| crystal | symmetry | theory | remark | result |
|---|---|---|---|---|
| barium fluoride (111) grown on tellurium dioxide (110) | - | r²SCAN+rVV10 | - | ideal work of separation 0.308 J m⁻²; minimum interfacial distance 2.51 Å; interfacial dipole -0.172 eV |
| aluminum antimonide (110)/silica (100) [P41212] heterointerface | - | r²SCAN+rVV10 with HSE06 band edges | - | VBM of AlSb relative to SiO2 4.02 eV; CBM of AlSb relative to SiO2 -1.98 eV |
| RbDyO2 (10-14)/silicon (111) heterointerface | - | r²SCAN+rVV10 with HSE06 band edges | 4f levels left out | VBM of RbDyO2 relative to Si -3.85 eV; CBM of RbDyO2 relative to Si 0.0686 eV |
| hexagonal cobalt (0001) grown on BaMg2As2 (10-11) | - | r²SCAN+rVV10 | - | minimum interfacial distance 2.57 Å; interfacial dipole 2.46 eV |
| lanthanum scandate/Y0.5Bi0.5Al0.25Sc0.75O3 heterostructure, coherently strained to (001)-oriented GdScO3 | - | a dielectric-dependent hybrid + spin-orbit coupling | this method failed a lab check: barrier for electrons | CBM of Y0.5Bi0.5Al0.25Sc0.75O3 relative to LaScO3 -1.17 eV |
| Ba2CuO2Se | C2/m | r2SCAN | - | density ρ 4.71 g/cm^3; ΔE vs. competing phases 91 meV per atom; cohesion energy 4.65 eV per atom |
| titanium nitride (100) grown on RuGe (100) | - | r²SCAN+rVV10 | - | minimum interfacial distance 2.04 Å; interfacial dipole -1.80 eV |
| iridium triphosphide (100) grown on lanthanum nitride (100) | - | r²SCAN+rVV10 | - | ideal work of separation 1.84 J m⁻²; minimum interfacial distance 1.67 Å; interfacial dipole 2.74 eV |
| MgPSe3 on HfS2 | - | r²SCAN+rVV10 | - | binding energy per unit area 12.9 meV/Å²; vertical distance between the layers 3.48 Å; interfacial dipole -0.0842 eV |
| hexagonal molybdenum ditelluride (0001)/calcium fluoride (111) heterointerface | - | r²SCAN+rVV10 with HSE06 band edges | - | VBM of MoTe2 relative to CaF2 4.88 eV; CBM of MoTe2 relative to CaF2 -3.40 eV |
| film of a-Ca0.6Si0.4O1.4 on gallium nitride | - | r²SCAN with hybrid band edges | a learned potential made the glass | valence-edge offset (hole barrier) 1.16 eV |
| AlGaAs2 (100) [zincblende (110)]/holmium nitride (100) heterointerface | - | r²SCAN+rVV10 with HSE06 band edges | 4f levels left out | VBM of AlGaAs2 relative to HoN 0.514 eV; CBM of AlGaAs2 relative to HoN 1.43 eV |
| Ga2AsP (100) [zincblende (110)] grown on ruthenium diphosphide (010) | - | r²SCAN+rVV10 | - | ideal work of separation 1.10 J m⁻²; minimum interfacial distance 2.18 Å; interfacial dipole -0.827 eV |
| tungsten disulfide (0001) grown on SrMg2Bi2 (0001) | - | r²SCAN+rVV10 | - | ideal work of separation 0.386 J m⁻²; minimum interfacial distance 2.79 Å; interfacial dipole 0.261 eV |
| NaInSe2 (10-14) grown on trigonal silicon nitride (10-10) | - | r²SCAN+rVV10 | - | ideal work of separation 1.23 J m⁻²; minimum interfacial distance 2.11 Å; interfacial dipole -0.627 eV |
| yttrium chromite (001)/strontium orthovanadate (01-12) heterointerface | - | r²SCAN+rVV10 with HSE06 band edges | - | VBM of YCrO3 relative to Sr3V2O8 2.18 eV; CBM of YCrO3 relative to Sr3V2O8 1.38 eV |
| Ti3MoN4 | Pm-3m | r2SCAN | - | heat of formation -1.50 eV per atom |
| Fm-3m ThO2(110) on Fd-3m Si(100), fit 4 | - | r²SCAN+rVV10 | - | minimum interfacial distance 1.73 Å |
| cobalt monosilicide (110) grown on silver thioarsenite (11-20) | - | r²SCAN+rVV10 | - | minimum interfacial distance 2.13 Å; interfacial dipole 0.506 eV |
| aluminum (100) grown on lutetium oxide (110) | - | r²SCAN+rVV10 | - | minimum interfacial distance 1.86 Å; interfacial dipole 2.96 eV |
| neodymium scandate (100) grown on copper gallium diselenide (110) | - | r²SCAN+rVV10 | - | ideal work of separation 1.14 J m⁻²; minimum interfacial distance 1.89 Å; interfacial dipole -1.27 eV |
| I4/mmm Ba4As2O(001) on Pmc21 AlInN2(010) [wurtzite (10-10)] | - | r²SCAN+rVV10 with HSE06 band edges | - | VBM of Ba4As2O relative to AlInN2 0.877 eV; CBM of Ba4As2O relative to AlInN2 -0.506 eV |
| In0.4375Ga0.5625As/In0.25Al0.5625Ga0.1875As on In0.25Al0.75As(001) | - | HSE06 + spin-orbit coupling | - | CBM of In0.25Al0.5625Ga0.1875As relative to In0.4375Ga0.5625As 0.629 eV; VBM of In0.4375Ga0.5625As relative to In0.25Al0.5625Ga0.1875As 0.354 eV; calculated E_g(In0.4375Ga0.5625As) 0.743 eV; calculated E_g(In0.25Al0.5625Ga0.1875As) 1.73 eV |
| lead (111)/TiAl-terminated Ti3AlN (001) | - | r²SCAN+rVV10 | - | ideal work of separation 1.73 J m⁻²; W_ad (capped at 2γ_metal) 0.931 J m⁻²; angle of contact 0 degrees; interface distance d_int 2.40 Å |